formula	space group	system	functional	remark	result
Mg2IrPtCu4	#139	-	SevenNet-l3i5 (machine-learned potential)	-	bulk modulus 136 GPa
MgCd5S6	#8	-1.2% biaxial strain parallel to (010)	r²SCAN	-	lowest optical phonon at the zone centre (negative if imaginary) 42.22 cm⁻¹; mean electronic relative permittivity 5.117; long-wavelength refractive index (mean over directions) 2.262
LaAu2ZnGa2	P-3m1	-	r²SCAN	-	volume 20 Å³/atom
NaLiK2S2	C2	-	MS-PBEl	-	electron effective mass 0.35 m_e
TiTa3Si2	Fmm2	-	PET-OMat-S (machine-learned potential)	-	formation energy -0.6 eV/atom
SrZnSi2N4	I-4	on the lattice of CaZnSi2N4	evGW@r²SCAN	-	computed smallest direct gap 4.229 eV
MoSi5Ge6	#156	-	GFN1-xTB (tight binding)	-	bulk modulus 76 GPa
MgHfRuCu	#216	-	GGA-PBEsol	-	formation energy -0.2 eV/atom
Cu3AlS4	#121	uniaxially strained by +2.25% along [001], zero transverse strain	PET-MAD-S 1.6 (machine-learned potential)	-	lowest optical phonon at the zone centre (negative if imaginary) 95.44 cm⁻¹
dialuminum trisulfide	#12	-3% biaxial strain parallel to (001)	r²SCAN+D3(BJ)	-	lowest optical phonon at the zone centre (negative if imaginary) 62.67 cm⁻¹
KAgCdSeS	#2	-	vdW-DF3-opt2	doubtful: it includes the strain energy of another functional's geometry	energy of mixing from KAgCdSe2 and KAgCdS2 in the P2/c structure -0.338 meV/atom
ScTiCu4Al2	#123	-	r²SCAN	-	resistivity at 300 K 13 μΩ cm
Na2PdH6	#225	-	MS0	-	formation energy -0.3 eV/atom
RuPt	#164	constrained to the RuNi lattice	r²SCAN	-	mean distance to the nearest neighbour 2.481 Å; mean distance from the Pt site to its 12 nearest neighbours 2.611 Å
ordered In0.5Ga0.5Se0.75S0.25	#6	-	r²SCAN	-	hole mass (harmonic mean over directions) 0.654 m_e; highest zone-centre vibration of the computed cell 395.7 cm⁻¹; energy of mixing from InGaS2 and InGaSe2 in the P21/m structure -0.674 meV/atom
NaCaLaF6	#143	-3% biaxial strain parallel to (0001)	r²SCAN	-	static dielectric constant 9